Relaxed structures from a DFT study of AlMe2(OiPr) adsorbed on fluorinated bixbyite In2O3(111), with 3.4 bridging F per nm²

They can include metastable forms and reference structures, such as a clean host or a free molecule. Learned potentials proposed many of the starting structures, and made any amorphous part.

A slab (AlC5F12H13In48O67), relaxed in r2SCAN+rVV10 with the first 43 atoms held:
146
Lattice="14.3236 0 0 -7.1618 12.4046 0 0 0 33" pbc="T T F"
F 4.151 0.143 5.001
F 12.12 3.526 5
F 5.206 8.733 5
F -0.077 6.39 5.285
F 1.662 9.144 5.285
F -1.592 9.274 5.285
O 3.451 6.006 5.653
O -3.689 6.41 5.653
O 0.231 12.391 5.653
O 8.844 3.03 5.839
O 5.36 3.228 5.839
O 7.274 6.145 5.839
O 10.521 0.148 5.889
O 2.026 3.216 5.889
O 8.93 9.039 5.889
In -1.907 5.341 6.19
In 3.485 8.084 6.189
In -1.586 11.382 6.19
In 3.672 1.929 6.34
In 7.034 1.99 6.258
In 10.812 2.217 6.339
In 9.079 5.097 6.258
In 5.365 5.315 6.258
In 6.994 8.256 6.339
In -0.003 8.269 6.433
In 1.715 5.209 6.535
In -3.512 8.311 6.535
In 1.789 11.287 6.535
In 0.351 2.24 6.654
In -5.401 10.977 6.654
In 5.042 11.591 6.654
O 1.878 0.639 6.799
O 12.827 1.309 6.797
O 6.772 10.455 6.797
O -0.246 4.362 7.107
O 3.502 10.012 7.106
O -3.265 10.432 7.107
O 5.278 0.785 7.202
O 11.001 4.179 7.202
O 5.2 7.438 7.201
O -1.668 7.31 7.318
O 1.661 7.307 7.317
O -0.001 10.191 7.318
O 7.316 2.242 8.328
O 5.458 4.939 8.321
O 8.722 5.205 8.329
O 10.556 1.849 8.539
O 3.481 2.342 8.527
O 7.448 8.218 8.53
O 1.925 4.875 8.713
O -3.908 8.277 8.707
O 1.969 11.648 8.704
O 0.291 2.037 8.841
O -5.561 11.136 8.831
O 5.262 11.652 8.83
In 2.062 0.87 9.146
In 12.541 1.355 9.146
In 6.878 10.183 9.142
In 5.422 1.286 9.206
In 10.493 4.047 9.211
In 5.572 7.066 9.202
In -0.006 4.156 9.337
In -3.576 10.327 9.307
In 3.574 10.338 9.305
In 7.16 4.13 9.366
In 8.757 1.2 9.466
In 3.826 4.217 9.45
In 1.788 6.922 9.478
In 8.895 6.979 9.458
In -2.063 7.379 9.483
In 0.27 10.483 9.473
O -0.302 6.246 9.836
O 1.901 9.032 9.772
O -1.606 9.519 9.794
O 5.183 9.041 9.928
O -3.257 12.373 9.919
O -1.929 3.398 9.955
O 6.876 0.043 10.125
O 3.784 6.412 10.106
O 10.829 5.919 10.153
O 5.599 3.041 10.377
O 8.884 3.321 10.38
O 6.997 6.029 10.374
O 12.646 0.943 11.286
O 1.667 0.972 11.279
O 7.16 10.478 11.284
O 3.316 4.071 11.443
O 9.116 0.841 11.47
O 8.996 7.499 11.455
O -3.893 10.223 11.494
O 3.624 10.661 11.507
O 0.216 3.967 11.585
O 1.562 6.978 11.751
O -1.913 7.593 11.816
O 0.372 10.195 11.806
In 2.12 9.084 11.963
In -1.782 9.666 11.979
In -1.697 3.012 12.1
In -0.304 6.089 12.071
In 5.357 9.402 12.098
In -3.657 12.349 12.084
In -7.158 12.396 12.14
In 3.523 6.05 12.298
In 10.593 6.384 12.322
In 0.162 12.401 12.316
In 10.83 0.171 12.443
In 1.898 2.929 12.445
In 8.722 9.325 12.423
In 8.95 2.955 12.457
In 5.233 3.159 12.454
In 7.26 6.292 12.454
O -1.779 11.606 12.749
O 3.801 8.134 12.766
O 7.048 2.107 12.874
O -2.128 4.999 12.864
O 8.94 5.061 12.867
O 5.462 5.229 12.865
O 3.667 1.835 13.001
O 10.885 2.246 13.005
O 6.912 8.312 13.007
F 0.077 1.838 13.291
F -5.56 11.418 13.312
F 5.497 11.505 13.313
F -4.137 8.252 13.595
F 1.949 11.887 13.637
F 2.281 4.723 13.664
H 0.079 8.896 14.014
O -0.336 6.271 14.208
H 1.562 6.963 14.521
Al -1.736 5.183 14.671
C 0.581 7.035 15.003
C 0.131 8.486 15.03
H 12.613 2.623 15.238
H -0.068 3.258 15.296
H 10.142 5.685 15.384
H -3.28 7.192 15.436
C -1.114 3.507 15.482
H -0.863 8.571 15.477
C -3.196 6.116 15.595
H 0.826 9.109 15.597
H 1.016 5.4 16.33
C 0.682 6.435 16.391
H -1.211 3.639 16.567
H -3.035 5.964 16.67
H -0.287 6.47 16.897
H 1.396 6.996 16.995

A slab (AlC5F12H13In48O67), relaxed in r2SCAN+rVV10 with the first 43 atoms held:
146
Lattice="14.3236 0 0 -7.1618 12.4046 0 0 0 33" pbc="T T F"
F 4.151 0.143 5.001
F 12.12 3.526 5
F 5.206 8.733 5
F -0.077 6.39 5.285
F 1.662 9.144 5.285
F -1.592 9.274 5.285
O 3.451 6.006 5.653
O -3.689 6.41 5.653
O 0.231 12.391 5.653
O 8.844 3.03 5.839
O 5.36 3.228 5.839
O 7.274 6.145 5.839
O 10.521 0.148 5.889
O 2.026 3.216 5.889
O 8.93 9.039 5.889
In -1.907 5.341 6.19
In 3.485 8.084 6.189
In -1.586 11.382 6.19
In 3.672 1.929 6.34
In 7.034 1.99 6.258
In 10.812 2.217 6.339
In 9.079 5.097 6.258
In 5.365 5.315 6.258
In 6.994 8.256 6.339
In -0.003 8.269 6.433
In 1.715 5.209 6.535
In -3.512 8.311 6.535
In 1.789 11.287 6.535
In 0.351 2.24 6.654
In -5.401 10.977 6.654
In 5.042 11.591 6.654
O 1.878 0.639 6.799
O 12.827 1.309 6.797
O 6.772 10.455 6.797
O -0.246 4.362 7.107
O 3.502 10.012 7.106
O -3.265 10.432 7.107
O 5.278 0.785 7.202
O 11.001 4.179 7.202
O 5.2 7.438 7.201
O -1.668 7.31 7.318
O 1.661 7.307 7.317
O -0.001 10.191 7.318
O 7.315 2.244 8.328
O 5.455 4.941 8.323
O 8.719 5.204 8.328
O 10.555 1.847 8.537
O 3.481 2.343 8.527
O 7.447 8.217 8.529
O 1.923 4.875 8.714
O -3.907 8.277 8.708
O 1.969 11.647 8.704
O 0.292 2.04 8.842
O -5.561 11.136 8.831
O 5.262 11.651 8.828
In 2.062 0.871 9.145
In 12.543 1.354 9.139
In 6.879 10.183 9.139
In 5.422 1.289 9.206
In 10.491 4.044 9.208
In 5.567 7.065 9.203
In -0.008 4.163 9.342
In -3.574 10.327 9.307
In 3.574 10.338 9.302
In 7.159 4.131 9.366
In 8.756 1.2 9.465
In 3.823 4.218 9.452
In 1.78 6.92 9.481
In 8.894 6.979 9.456
In -2.06 7.377 9.485
In 0.269 10.482 9.473
O 1.901 9.03 9.77
O -1.605 9.519 9.798
O -1.927 3.394 9.949
O -0.301 6.248 9.851
O 5.183 9.042 9.924
O -3.257 12.374 9.918
O 6.875 0.045 10.124
O 10.824 5.916 10.144
O 3.776 6.413 10.11
O 5.598 3.042 10.378
O 8.883 3.319 10.379
O 6.995 6.031 10.374
O 12.646 0.936 11.279
O 1.667 0.973 11.279
O 7.163 10.476 11.281
O 3.316 4.071 11.445
O 9.116 0.842 11.47
O 8.997 7.501 11.456
O -3.891 10.226 11.493
O 3.627 10.663 11.503
O 0.214 3.978 11.596
O 1.551 6.982 11.769
O -1.923 7.587 11.807
O 0.374 10.196 11.802
In 2.124 9.088 11.955
In -1.783 9.662 11.987
In -1.691 2.997 12.087
In -0.309 6.103 12.115
In 5.363 9.402 12.093
In -3.654 12.351 12.083
In 7.167 12.393 12.137
In 3.514 6.049 12.303
In 10.589 6.376 12.305
In 0.16 12.402 12.313
In 10.829 0.168 12.443
In 1.895 2.927 12.444
In 8.725 9.328 12.422
In 8.952 2.952 12.455
In 5.233 3.159 12.455
In 7.256 6.292 12.455
O 3.808 8.135 12.749
O -1.779 11.607 12.748
O -2.137 4.975 12.836
O 7.049 2.108 12.875
O 8.939 5.059 12.858
O 5.457 5.23 12.869
O 3.666 1.836 13.002
O 10.889 2.241 13.007
O 6.917 8.314 13.01
F 0.068 1.832 13.286
F -5.561 11.419 13.313
F 5.498 11.502 13.311
F -4.117 8.276 13.594
F 1.947 11.882 13.635
F 2.254 4.724 13.654
H -0.148 9.077 13.982
O -0.527 6.363 14.273
H 1.898 7.65 14.442
Al -1.828 5.133 14.65
H -1.721 8.653 14.748
C -0.638 8.701 14.892
H 0.034 3.394 15.245
H -3.836 6.814 15.204
C -0.086 7.327 15.237
H 12.78 2.605 15.311
C 1.422 7.314 15.369
C -1.022 3.551 15.479
C -3.377 5.896 15.577
H 1.781 6.307 15.576
H 10.154 5.145 15.652
H -0.425 9.427 15.678
H -0.52 7.024 16.201
H 1.743 7.985 16.167
H -1.072 3.728 16.562
H -3.067 6.115 16.607

A slab (AlC5F12H13In48O67), relaxed in r2SCAN+rVV10 with the first 43 atoms held:
146
Lattice="14.3236 0 0 -7.1618 12.4046 0 0 0 33" pbc="T T F"
F 4.151 0.143 5.001
F 12.12 3.526 5
F 5.206 8.733 5
F -0.077 6.39 5.285
F 1.662 9.144 5.285
F -1.592 9.274 5.285
O 3.451 6.006 5.653
O -3.689 6.41 5.653
O 0.231 12.391 5.653
O 8.844 3.03 5.839
O 5.36 3.228 5.839
O 7.274 6.145 5.839
O 10.521 0.148 5.889
O 2.026 3.216 5.889
O 8.93 9.039 5.889
In -1.907 5.341 6.19
In 3.485 8.084 6.189
In -1.586 11.382 6.19
In 3.672 1.929 6.34
In 7.034 1.99 6.258
In 10.812 2.217 6.339
In 9.079 5.097 6.258
In 5.365 5.315 6.258
In 6.994 8.256 6.339
In -0.003 8.269 6.433
In 1.715 5.209 6.535
In -3.512 8.311 6.535
In 1.789 11.287 6.535
In 0.351 2.24 6.654
In -5.401 10.977 6.654
In 5.042 11.591 6.654
O 1.878 0.639 6.799
O 12.827 1.309 6.797
O 6.772 10.455 6.797
O -0.246 4.362 7.107
O 3.502 10.012 7.106
O -3.265 10.432 7.107
O 5.278 0.785 7.202
O 11.001 4.179 7.202
O 5.2 7.438 7.201
O -1.668 7.31 7.318
O 1.661 7.307 7.317
O -0.001 10.191 7.318
O 7.307 2.258 8.322
O 5.472 4.967 8.338
O 8.732 5.244 8.342
O 10.545 1.838 8.522
O 3.487 2.355 8.532
O 7.463 8.216 8.569
O 1.948 4.88 8.702
O -3.916 8.28 8.73
O 1.962 11.64 8.704
O 0.293 2.017 8.822
O -5.563 11.136 8.829
O 5.25 11.65 8.825
In 2.064 0.872 9.14
In 12.533 1.354 9.127
In 6.869 10.19 9.128
In 5.421 1.303 9.206
In 10.489 4.046 9.201
In 5.585 7.072 9.211
In 0.009 4.136 9.297
In -3.571 10.337 9.311
In 3.56 10.335 9.306
In 7.18 4.152 9.366
In 8.748 1.199 9.451
In 3.837 4.229 9.462
In 1.789 6.923 9.467
In -2.074 7.391 9.495
In 0.258 10.485 9.474
In 8.919 6.995 9.569
O -0.298 6.247 9.774
O 1.886 9.024 9.79
O -1.609 9.528 9.807
O -1.925 3.392 9.907
O 5.17 9.046 9.919
O -3.262 12.387 9.916
O 6.872 0.051 10.111
O 3.776 6.432 10.127
O 10.817 5.91 10.161
O 5.615 3.062 10.378
O 8.886 3.301 10.36
O 7.045 6.071 10.407
O 12.627 0.949 11.266
O 1.655 0.987 11.273
O 7.121 10.515 11.267
O 9.107 0.829 11.457
O 0.292 3.915 11.463
O 3.355 4.089 11.466
O -3.911 10.228 11.484
O 3.603 10.661 11.512
O 9.133 7.492 11.659
O 1.489 6.966 11.808
O -1.911 7.59 11.807
O 0.36 10.21 11.814
In -0.335 6.012 11.95
In 2.082 9.084 11.979
In -1.777 9.661 12.015
In 14.301 0.036 12.135
In -1.683 3.009 12.064
In 5.318 9.405 12.082
In -3.674 12.356 12.081
In 3.504 6.055 12.321
In 0.145 12.398 12.308
In 10.821 0.174 12.448
In 1.908 2.93 12.416
In 8.931 2.895 12.436
In 10.679 6.181 12.372
In 8.653 9.399 12.367
In 5.239 3.167 12.457
In 7.283 6.282 12.497
O -1.94 4.965 12.724
O -1.799 11.628 12.72
O 8.902 4.963 12.835
O 3.763 8.133 12.76
O 7.025 2.081 12.876
O 5.463 5.242 12.889
O 3.66 1.846 12.998
O 10.885 2.246 12.999
O 6.886 8.321 12.956
F 0.015 1.911 13.301
F -5.611 11.504 13.286
F 5.482 11.527 13.311
F 2.153 4.76 13.622
F 1.938 11.91 13.64
F -4.337 9.172 14.047
H -0.835 8.295 14.058
O -3.593 6.674 14.513
H 10.816 4.622 14.633
H -1.254 9.96 14.575
C -1.402 8.892 14.787
Al -3.274 8.324 15.173
C 10.81 5.466 15.327
H -1.362 5.529 15.417
H 8.68 5.392 15.603
H -0.855 8.742 15.728
C -2.209 5.451 16.1
C 9.585 5.358 16.212
H 9.599 4.406 16.748
H -2.113 4.517 16.657
H -2.166 6.272 16.822
H 9.552 6.164 16.946
C -3.917 8.732 16.969
H 9.329 8.576 17.073
H -3.734 9.791 17.18
H -3.431 8.17 17.771

A slab (AlC5F12H13In48O67), relaxed in r2SCAN+rVV10 with the first 43 atoms held:
146
Lattice="14.3236 0 0 -7.1618 12.4046 0 0 0 33" pbc="T T F"
F 4.151 0.143 5.001
F 12.12 3.526 5
F 5.206 8.733 5
F -0.077 6.39 5.285
F 1.662 9.144 5.285
F -1.592 9.274 5.285
O 3.451 6.006 5.653
O -3.689 6.41 5.653
O 0.231 12.391 5.653
O 8.844 3.03 5.839
O 5.36 3.228 5.839
O 7.274 6.145 5.839
O 10.521 0.148 5.889
O 2.026 3.216 5.889
O 8.93 9.039 5.889
In -1.907 5.341 6.19
In 3.485 8.084 6.189
In -1.586 11.382 6.19
In 3.672 1.929 6.34
In 7.034 1.99 6.258
In 10.812 2.217 6.339
In 9.079 5.097 6.258
In 5.365 5.315 6.258
In 6.994 8.256 6.339
In -0.003 8.269 6.433
In 1.715 5.209 6.535
In -3.512 8.311 6.535
In 1.789 11.287 6.535
In 0.351 2.24 6.654
In -5.401 10.977 6.654
In 5.042 11.591 6.654
O 1.878 0.639 6.799
O 12.827 1.309 6.797
O 6.772 10.455 6.797
O -0.246 4.362 7.107
O 3.502 10.012 7.106
O -3.265 10.432 7.107
O 5.278 0.785 7.202
O 11.001 4.179 7.202
O 5.2 7.438 7.201
O -1.668 7.31 7.318
O 1.661 7.307 7.317
O -0.001 10.191 7.318
O 7.281 2.272 8.331
O 5.42 4.95 8.342
O 8.715 5.216 8.326
O 10.524 1.835 8.516
O 7.456 8.22 8.531
O 3.469 2.355 8.556
O 1.952 4.886 8.717
O -3.888 8.283 8.712
O 1.957 11.643 8.707
O 0.283 2.005 8.815
O -5.554 11.133 8.825
O 5.249 11.643 8.829
In 2.052 0.865 9.145
In 12.52 1.349 9.133
In 6.883 10.19 9.121
In 5.394 1.307 9.205
In 10.469 4.053 9.201
In 5.585 7.069 9.201
In -0.027 4.144 9.273
In -3.572 10.325 9.31
In 3.557 10.333 9.316
In 8.731 1.212 9.447
In 7.137 4.151 9.368
In 3.803 4.223 9.536
In 1.795 6.925 9.498
In 8.925 6.989 9.463
In -2.016 7.38 9.505
In 0.26 10.499 9.474
O -0.26 6.234 9.844
O 1.895 9.026 9.819
O -1.606 9.524 9.795
O 12.352 3.377 9.889
O 5.186 9.049 9.93
O -3.269 12.373 9.93
O 6.856 0.077 10.106
O 10.861 5.931 10.123
O 3.806 6.426 10.165
O 5.54 3.068 10.398
O 8.856 3.339 10.376
O 7.027 6.054 10.367
O 12.633 0.933 11.277
O 1.664 0.957 11.291
O 7.206 10.499 11.258
O 9.103 0.861 11.447
O 0.22 3.8 11.357
O 9.075 7.472 11.474
O -3.877 10.215 11.513
O 3.602 10.663 11.521
O 3.275 4.136 11.614
O 1.596 6.977 11.815
O 0.346 10.278 11.766
O -1.788 7.606 11.866
In 2.045 9.126 12.033
In 5.437 9.496 12.049
In -1.764 9.675 11.989
In -0.003 0.003 12.142
In -1.727 3.043 12.051
In -0.176 5.888 12.086
In -3.667 12.351 12.098
In 7.303 0.034 12.298
In 3.619 6.089 12.327
In -3.591 6.346 12.315
In 10.819 0.193 12.413
In 1.808 2.89 12.436
In 7.363 6.29 12.439
In 8.778 9.293 12.448
In 8.959 2.965 12.453
In 5.232 3.152 12.485
O -1.961 5.024 12.737
O 5.57 5.216 12.829
O 3.899 8.248 12.797
O -1.792 11.629 12.759
O 7.048 2.122 12.882
O 9.031 5.055 12.877
O 3.628 1.854 13.02
O 10.885 2.251 12.993
O 6.943 8.32 12.978
F 0.013 1.833 13.324
F -5.562 11.408 13.319
F 5.515 11.473 13.3
F 1.179 4.63 13.562
F -4.095 8.16 13.644
F 1.941 11.983 13.644
H 0.588 8.409 14.112
O 3.295 6.406 14.473
Al 3.368 8.187 14.537
C 1.46 8.923 14.533
H 1.281 10 14.54
H 3.167 4.434 14.985
H 5.483 5.254 15.407
C 3.337 5.39 15.493
H 1.411 8.638 15.599
H 5.575 8.777 15.675
H 4.512 10.178 15.657
C 4.535 9.093 15.799
H 1.25 5.64 15.944
C 4.701 5.376 16.157
C 2.204 5.624 16.47
H 4.876 6.311 16.695
H 4.262 8.911 16.843
H 4.765 4.553 16.872
H 2.348 6.572 16.998
H 2.175 4.831 17.22

A slab (AlC5F12H13In48O67), relaxed in r2SCAN+rVV10 with the first 43 atoms held:
146
Lattice="14.3236 0 0 -7.1618 12.4046 0 0 0 33" pbc="T T F"
F 4.151 0.143 5.001
F 12.12 3.526 5
F 5.206 8.733 5
F -0.077 6.39 5.285
F 1.662 9.144 5.285
F -1.592 9.274 5.285
O 3.451 6.006 5.653
O -3.689 6.41 5.653
O 0.231 12.391 5.653
O 8.844 3.03 5.839
O 5.36 3.228 5.839
O 7.274 6.145 5.839
O 10.521 0.148 5.889
O 2.026 3.216 5.889
O 8.93 9.039 5.889
In -1.907 5.341 6.19
In 3.485 8.084 6.189
In -1.586 11.382 6.19
In 3.672 1.929 6.34
In 7.034 1.99 6.258
In 10.812 2.217 6.339
In 9.079 5.097 6.258
In 5.365 5.315 6.258
In 6.994 8.256 6.339
In -0.003 8.269 6.433
In 1.715 5.209 6.535
In -3.512 8.311 6.535
In 1.789 11.287 6.535
In 0.351 2.24 6.654
In -5.401 10.977 6.654
In 5.042 11.591 6.654
O 1.878 0.639 6.799
O 12.827 1.309 6.797
O 6.772 10.455 6.797
O -0.246 4.362 7.107
O 3.502 10.012 7.106
O -3.265 10.432 7.107
O 5.278 0.785 7.202
O 11.001 4.179 7.202
O 5.2 7.438 7.201
O -1.668 7.31 7.318
O 1.661 7.307 7.317
O -0.001 10.191 7.318
O 7.338 2.216 8.355
O 5.487 4.968 8.354
O 8.739 5.199 8.369
O 3.496 2.366 8.521
O 10.537 1.821 8.57
O 7.447 8.221 8.593
O 1.946 4.897 8.708
O -3.899 8.285 8.735
O 0.308 2.044 8.822
O -5.579 11.151 8.837
O 1.961 11.616 8.77
O 5.236 11.633 8.856
In 2.068 0.88 9.109
In 12.564 1.367 9.078
In 5.41 1.331 9.179
In 10.484 4.006 9.197
In 5.591 7.087 9.228
In 6.868 10.192 9.188
In 0.007 4.16 9.293
In 3.575 10.293 9.331
In -3.568 10.361 9.271
In 7.188 4.122 9.382
In 3.835 4.235 9.427
In 0.206 10.473 9.419
In 1.785 6.94 9.461
In 8.918 6.995 9.534
In -2.048 7.401 9.47
In 8.765 1.162 9.55
O -0.28 6.277 9.819
O 3.919 0.006 9.917
O -1.916 3.412 9.915
O 1.819 9.063 9.909
O -1.614 9.529 9.943
O 6.849 0.029 10.119
O 10.851 5.893 10.108
O 3.767 6.448 10.14
O 5.17 9.04 10.05
O 5.641 3.037 10.41
O 8.9 3.214 10.44
O 7.056 6.045 10.419
O 12.713 0.985 11.194
O 1.674 1.037 11.252
O 3.346 4.037 11.428
O -4.051 10.301 11.371
O 7.139 10.498 11.372
O 0.297 3.958 11.492
O 9.167 7.453 11.626
O 9.009 0.642 11.72
O 3.628 10.601 11.688
O 1.537 6.965 11.857
O -1.907 7.54 11.888
In -0.313 6.026 11.998
In 2.117 9.028 12.044
F 0.377 10.285 12.009
In 0.056 0.058 12.119
In -1.645 3.054 12.059
In -2.195 9.555 12.148
In -3.723 12.386 12.064
In 6.996 0.154 12.224
In 10.7 6.12 12.242
In 10.998 0.23 12.257
In 3.51 5.96 12.279
In 5.419 9.454 12.291
In 1.901 2.925 12.439
In 8.946 2.904 12.528
In 5.207 3.191 12.473
In 7.308 6.252 12.498
In 8.734 9.342 12.454
O -1.951 4.988 12.813
O -1.887 11.525 12.765
O 10.915 2.231 12.933
O 8.975 4.987 12.925
O 5.468 5.238 12.903
O 3.877 7.975 12.888
O 3.669 1.841 13.028
O 6.999 2.138 12.964
O 6.991 8.269 13.042
F 0.051 1.934 13.311
F -5.503 11.533 13.316
F 5.571 11.84 13.343
F 2.208 4.73 13.647
F -3.791 8.975 13.629
O 1.981 9.166 14.206
Al 3.583 8.401 14.616
O 4.802 9.654 14.663
H 0.152 10.008 14.686
H 1.549 11.098 14.849
C 1.203 10.064 14.979
H 7.167 11.016 15.037
H 7.321 9.284 15.405
H 4.96 12.213 15.595
H 2.858 6.201 15.682
C 6.902 10.232 15.746
C 5.397 10.118 15.885
C 3.503 7.031 15.984
H 1.278 9.81 16.04
H 4.493 6.612 16.184
C 4.754 11.425 16.321
H 3.671 11.308 16.419
H 5.189 9.36 16.655
H 7.351 10.486 16.708
H 3.114 7.406 16.936
H 5.146 11.738 17.29

A slab (AlC5F12H13In48O67), relaxed in r2SCAN+rVV10 with the first 43 atoms held:
146
Lattice="14.3236 0 0 -7.1618 12.4046 0 0 0 33" pbc="T T F"
F 4.151 0.143 5.001
F 12.12 3.526 5
F 5.206 8.733 5
F -0.077 6.39 5.285
F 1.662 9.144 5.285
F -1.592 9.274 5.285
O 3.451 6.006 5.653
O -3.689 6.41 5.653
O 0.231 12.391 5.653
O 8.844 3.03 5.839
O 5.36 3.228 5.839
O 7.274 6.145 5.839
O 10.521 0.148 5.889
O 2.026 3.216 5.889
O 8.93 9.039 5.889
In -1.907 5.341 6.19
In 3.485 8.084 6.189
In -1.586 11.382 6.19
In 3.672 1.929 6.34
In 7.034 1.99 6.258
In 10.812 2.217 6.339
In 9.079 5.097 6.258
In 5.365 5.315 6.258
In 6.994 8.256 6.339
In -0.003 8.269 6.433
In 1.715 5.209 6.535
In -3.512 8.311 6.535
In 1.789 11.287 6.535
In 0.351 2.24 6.654
In -5.401 10.977 6.654
In 5.042 11.591 6.654
O 1.878 0.639 6.799
O 12.827 1.309 6.797
O 6.772 10.455 6.797
O -0.246 4.362 7.107
O 3.502 10.012 7.106
O -3.265 10.432 7.107
O 5.278 0.785 7.202
O 11.001 4.179 7.202
O 5.2 7.438 7.201
O -1.668 7.31 7.318
O 1.661 7.307 7.317
O -0.001 10.191 7.318
O 5.464 4.943 8.336
O 7.341 2.218 8.366
O 8.742 5.168 8.369
O 3.476 2.343 8.539
O 7.438 8.207 8.533
O 10.543 1.852 8.597
O 1.935 4.885 8.716
O -3.906 8.271 8.719
O 0.291 2.041 8.846
O -5.555 11.136 8.845
O 5.252 11.643 8.843
O 1.972 11.657 8.76
In 2.062 0.866 9.137
In 12.553 1.351 9.089
In 6.88 10.178 9.136
In 5.407 1.302 9.194
In 10.478 4.03 9.227
In 5.57 7.051 9.202
In 0.001 4.163 9.281
In -3.578 10.327 9.322
In 3.572 10.307 9.292
In 7.163 4.104 9.392
In 8.881 6.979 9.443
In -2.062 7.384 9.438
In 3.822 4.223 9.459
In 1.808 6.938 9.45
In 0.263 10.48 9.453
In 8.772 1.194 9.588
O -0.29 6.27 9.807
O 1.863 9.037 9.823
O 5.18 9.028 9.94
O -1.591 9.499 9.859
O -1.919 3.41 9.96
O -3.252 12.373 9.96
O 6.879 0.053 10.136
O 3.768 6.429 10.137
O 10.881 5.908 10.19
O 5.567 3.048 10.381
O 6.997 6.008 10.394
O 8.896 3.256 10.496
O 12.681 0.943 11.25
O 1.646 1.007 11.293
O 7.176 10.453 11.286
O 8.983 7.524 11.429
O 3.298 4.102 11.474
O -3.889 10.194 11.532
O 3.617 10.631 11.527
O 0.239 4.008 11.556
O 9.088 0.801 11.771
O 1.527 6.989 11.846
In -1.583 2.996 12.028
In -0.303 6.087 11.957
O -1.869 7.563 11.968
In 2.094 9.082 11.995
In -1.78 9.662 12.031
O 0.374 10.265 11.979
In 5.377 9.358 12.098
In -7.121 12.372 12.128
In -3.707 12.354 12.114
In 7.109 0.066 12.256
In 10.985 0.134 12.3
In 3.51 6.076 12.333
In 10.57 6.425 12.286
In 5.141 3.198 12.446
In 8.724 9.314 12.449
In 1.887 2.943 12.471
In 7.251 6.3 12.467
In 8.822 2.989 12.618
O 6.898 2.112 12.848
O 3.793 8.145 12.789
O -1.868 11.602 12.829
O 8.976 5.106 12.896
O 5.443 5.251 12.906
O -2.019 5.018 12.975
O 3.615 1.846 13.05
O 11.087 2.276 13.111
O 6.93 8.308 13.058
F -0.007 1.907 13.325
F -5.543 11.439 13.345
F 5.585 11.502 13.293
F 2.117 4.752 13.674
F -4.173 8.118 13.671
F 10.427 0.132 14.444
C -2.007 5.026 14.425
Al 10.733 1.829 14.811
O 9.16 2.617 14.814
H -1.184 4.418 14.808
H 11.368 4.632 14.795
H -1.892 6.053 14.786
H 6.799 3.976 14.915
H 6.736 1.442 15.235
H 8.125 4.907 15.63
C 7.466 4.049 15.777
C 8.269 2.776 15.938
H 12.99 1.914 15.983
C 7.398 1.544 16.097
H 8.011 0.643 16.182
C 11.951 2.047 16.301
H 6.851 4.224 16.662
H 8.912 2.877 16.825
H 11.881 3.023 16.787
H 6.787 1.624 16.998
H 11.761 1.291 17.068
